Computed values

According to TASK, a neutral O vacancy (site 2 of 4) in Pb2HfTiO6 in Cm (30-atom cell) has a computed largest eigenvalue gap in the neighborhood of the Fermi level of 1.771 eV and a computed E_LUMO − E_HOMO of 1.500 eV.
At the PBEsol level, a slab model of the (101̄1) surface of Rb₂HfCl₆ (film thickness ~12 Å, {111}-oriented with respect to the parent cubic axes, K in place of the outermost Rb) (remark: doubtful: the cells may differ in a second way, such as a distortion that only some of them made, so their differences needn't come from the stated change) shows a conduction band minimum below the vacuum level of 2.98 eV.
According to HSE06, W substituting for Sn in chalcopyrite ZnSnP2 in I-42d (1 in 8) (remark: doubtful: it includes the strain energy of another functional's geometry) has a substitution energy E_sub of 1.96 eV.
According to PBEsol+SOC, a WFe₂Ni(100) slab in I4̄m2 (thickness t = 3.6 Å) has a density of states within about 0.2 eV of the Fermi energy of 1.421 states/eV per atom, a largest atomic spin magnetic moment of 2.700 μ_B and a maximum absolute m_orb over all atomic sites of 0.094 μ_B.